Simulation summary

With scalar-relativistic Hartree-Fock, we obtain for an isolated neutral Br–Re atom pair (lowest state found, referenced to the free atoms) (remark: not checked against measurements) an interatomic potential at 0.8 Å of 545.5 eV, an interatomic potential at 0.9 Å of 340.0 eV and an interatomic potential at 1 Å of 216.8 eV. Calculations on an isolated neutral Na–V atom pair (lowest state found, referenced to the free atoms) with scalar-relativistic CCSD(T) (remark: not checked against measurements) yield an interatomic potential at 1.6 Å of 4.696 eV. With scalar-relativistic ωB97M-V, we obtain for an isolated pair of neutral S and Ru atoms (lowest electronic state found, relative to the separate atoms) (remark: not checked against measurements) an interatomic potential at 2 Å of -3.905 eV. Calculations on an isolated pair of neutral Sr and Cd atoms (lowest electronic state found, relative to the separate atoms) with scalar-relativistic CCSD(T) (remark: not checked against measurements) yield an interatomic potential at 1.8 Å of 12.50 eV, an interatomic potential at 2 Å of 7.240 eV, an interatomic potential at 2.2 Å of 4.404 eV, an interatomic potential at 2.4 Å of 2.656 eV, an interatomic potential at 2.6 Å of 1.545 eV and an interatomic potential at 2.8 Å of 0.868 eV. With scalar-relativistic MP2, we obtain for an isolated neutral S–V atom pair (lowest state found, referenced to the free atoms) (remark: not checked against measurements) an interatomic potential at 0.2 Å of 7153.4 eV, an interatomic potential at 0.25 Å of 4594.9 eV, an interatomic potential at 0.3 Å of 3043.0 eV, an interatomic potential at 0.35 Å of 2068.0 eV, an interatomic potential at 0.4 Å of 1457.8 eV and an interatomic potential at 0.45 Å of 1062.6 eV. Calculations on the Si–Si pair (neutral atoms, isolated) (lowest state found, referenced to the free atoms) with scalar-relativistic CCSD(T) (remark: not checked against measurements) yield an interatomic potential at 0.9 Å of 75.95 eV, an interatomic potential at 1 Å of 51.27 eV, an interatomic potential at 1.1 Å of 34.90 eV, an interatomic potential at 1.2 Å of 23.37 eV, an interatomic potential at 1.3 Å of 15.00 eV and an interatomic potential at 1.4 Å of 8.915 eV. With scalar-relativistic CCSD(T), we obtain for an isolated pair of neutral Sc and W atoms (lowest electronic state found, relative to the separate atoms) (remark: not checked against measurements; lacks spin-orbit coupling, which matters here) an interatomic potential at 1.6 Å of 4.956 eV. With scalar-relativistic MP2, we obtain for an isolated neutral Na–Ta atom pair (lowest state found, referenced to the free atoms) (remark: not checked against measurements; lacks spin-orbit coupling, which matters here) an interatomic potential at 2 Å of 2.145 eV, an interatomic potential at 2.4 Å of 0.060 eV and an interatomic potential at 2.6 Å of -0.320 eV. Calculations on an isolated neutral Nb–Cd atom pair (lowest state found, referenced to the free atoms) with scalar-relativistic CCSD(T) (remark: not checked against measurements) yield an interatomic potential at 1.6 Å of 19.69 eV, an interatomic potential at 1.8 Å of 9.098 eV, an interatomic potential at 2 Å of 3.933 eV, an interatomic potential at 2.2 Å of 1.467 eV, an interatomic potential at 2.6 Å of -0.163 eV and an interatomic potential at 2.8 Å of -0.365 eV. Calculations on an isolated neutral F–Ge atom pair (lowest state found, referenced to the free atoms) with scalar-relativistic CCSD(T) (remark: not checked against measurements) yield an interatomic potential at 1 Å of 36.47 eV, an interatomic potential at 1.1 Å of 18.13 eV, an interatomic potential at 1.2 Å of 7.449 eV, an interatomic potential at 1.3 Å of 1.320 eV, an interatomic potential at 1.4 Å of -2.111 eV and an interatomic potential at 1.5 Å of -3.948 eV. With scalar-relativistic ωB97M-V, we obtain for an isolated neutral Mg–P atom pair (lowest state found, referenced to the free atoms) (remark: not checked against measurements) an interatomic potential at 0.4 Å of 874.4 eV, an interatomic potential at 0.45 Å of 674.1 eV, an interatomic potential at 0.5 Å of 521.6 eV, an interatomic potential at 0.6 Å of 295.3 eV, an interatomic potential at 0.7 Å of 173.6 eV and an interatomic potential at 0.8 Å of 107.8 eV. With scalar-relativistic CCSD(T), we obtain for an isolated neutral Ge–Ba atom pair (lowest state found, referenced to the free atoms) (remark: not checked against measurements) an interatomic potential at 0.9 Å of 319.7 eV, an interatomic potential at 1 Å of 206.1 eV, an interatomic potential at 1.1 Å of 137.6 eV, an interatomic potential at 1.2 Å of 93.63 eV, an interatomic potential at 1.3 Å of 64.05 eV and an interatomic potential at 1.4 Å of 43.73 eV. Calculations on an isolated pair of neutral C and Ne atoms (lowest electronic state found, relative to the separate atoms) with scalar-relativistic MP2 (remark: not checked against measurements) yield an interatomic potential at 2.2 Å of 0.129 eV and an interatomic potential at 2.4 Å of 0.048 eV. With scalar-relativistic ωB97M-V, we obtain for an isolated neutral Na–Sb atom pair (lowest state found, referenced to the free atoms) (remark: not checked against measurements) an interatomic potential at 0.5 Å of 1081.9 eV, an interatomic potential at 0.6 Å of 621.9 eV, an interatomic potential at 0.7 Å of 384.9 eV, an interatomic potential at 0.8 Å of 247.5 eV, an interatomic potential at 0.9 Å of 155.9 eV and an interatomic potential at 1 Å of 98.13 eV. With scalar-relativistic MP2, we obtain for an isolated neutral Co–Y atom pair (lowest state found, referenced to the free atoms) (remark: not checked against measurements; less sure, as one determinant describes the pair poorly; far from CCSD(T), as second order isn't enough) an interatomic potential at 1.3 Å of 13.98 eV, an interatomic potential at 1.4 Å of 4.260 eV, an interatomic potential at 1.5 Å of -1.561 eV and an interatomic potential at 1.6 Å of -4.333 eV. Calculations on an isolated neutral Na–Pt atom pair (lowest state found, referenced to the free atoms) with scalar-relativistic r2SCAN (remark: not checked against measurements) yield an interatomic potential at 0.25 Å of 8170.2 eV, an interatomic potential at 0.3 Å of 5218.6 eV, an interatomic potential at 0.35 Å of 3501.5 eV, an interatomic potential at 0.4 Å of 2445.0 eV, an interatomic potential at 0.45 Å of 1750.6 eV and an interatomic potential at 0.5 Å of 1272.4 eV. Calculations on an isolated neutral Mg–As atom pair (lowest state found, referenced to the free atoms) with scalar-relativistic ωB97M-V (remark: not checked against measurements) yield an interatomic potential at 0.5 Å of 800.2 eV, an interatomic potential at 0.6 Å of 470.9 eV, an interatomic potential at 0.7 Å of 276.9 eV, an interatomic potential at 0.8 Å of 164.7 eV, an interatomic potential at 0.9 Å of 101.9 eV and an interatomic potential at 1 Å of 65.86 eV. Calculations on an isolated neutral Ba–Bi atom pair (lowest state found, referenced to the free atoms) with scalar-relativistic ωB97M-V (remark: not checked against measurements) yield an interatomic potential at 0.4 Å of 9635.4 eV, an interatomic potential at 0.45 Å of 6798.6 eV, an interatomic potential at 0.5 Å of 4952.8 eV, an interatomic potential at 0.6 Å of 2746.9 eV, an interatomic potential at 0.7 Å of 1605.5 eV and an interatomic potential at 0.8 Å of 991.7 eV. Calculations on an isolated neutral Br–Tl atom pair (lowest state found, referenced to the free atoms) with scalar-relativistic LDA (remark: not checked against measurements; lacks spin-orbit coupling, which matters here) yield an interatomic potential at 1.1 Å of 152.4 eV, an interatomic potential at 1.2 Å of 97.78 eV, an interatomic potential at 1.3 Å of 63.18 eV, an interatomic potential at 1.4 Å of 40.66 eV, an interatomic potential at 1.5 Å of 25.70 eV and an interatomic potential at 1.6 Å of 15.62 eV. Calculations on an isolated pair of neutral Be and Hf atoms (lowest electronic state found, relative to the separate atoms) with scalar-relativistic CCSD(T) (remark: not checked against measurements; lacks spin-orbit coupling, which matters here) yield an interatomic potential at 0.7 Å of 156.2 eV, an interatomic potential at 0.8 Å of 96.16 eV, an interatomic potential at 0.9 Å of 59.64 eV, an interatomic potential at 1 Å of 37.28 eV, an interatomic potential at 1.1 Å of 23.68 eV and an interatomic potential at 1.2 Å of 15.42 eV. With scalar-relativistic PBE0, we obtain for an isolated pair of neutral Kr and Pd atoms (lowest electronic state found, relative to the separate atoms) (remark: not checked against measurements) an interatomic potential at 1.3 Å of 47.54 eV, an interatomic potential at 1.4 Å of 30.53 eV, an interatomic potential at 1.5 Å of 19.50 eV, an interatomic potential at 1.6 Å of 12.28 eV, an interatomic potential at 1.8 Å of 4.536 eV and an interatomic potential at 2 Å of 1.407 eV. Calculations on an isolated neutral Nb–Rh atom pair (lowest state found, referenced to the free atoms) with scalar-relativistic ωB97M-V (remark: not checked against measurements) yield an interatomic potential at 0.3 Å of 10900.2 eV, an interatomic potential at 0.35 Å of 7455.0 eV, an interatomic potential at 0.4 Å of 5229.6 eV, an interatomic potential at 0.45 Å of 3674.6 eV, an interatomic potential at 0.5 Å of 2665.2 eV and an interatomic potential at 0.6 Å of 1512.3 eV. Calculations on an isolated neutral Na–P atom pair (lowest state found, referenced to the free atoms) with scalar-relativistic LDA (remark: not checked against measurements) yield an interatomic potential at 0.8 Å of 94.91 eV, an interatomic potential at 0.9 Å of 59.31 eV, an interatomic potential at 1 Å of 38.59 eV, an interatomic potential at 1.1 Å of 26.02 eV, an interatomic potential at 1.2 Å of 18.05 eV and an interatomic potential at 1.3 Å of 12.79 eV. With scalar-relativistic MP2, we obtain for an isolated pair of neutral Zn and La atoms (lowest electronic state found, relative to the separate atoms) (remark: not checked against measurements) an interatomic potential at 0.4 Å of 4697.3 eV, an interatomic potential at 0.45 Å of 3287.1 eV, an interatomic potential at 0.5 Å of 2363.3 eV, an interatomic potential at 0.6 Å of 1317.2 eV, an interatomic potential at 0.7 Å of 775.3 eV and an interatomic potential at 0.8 Å of 461.0 eV.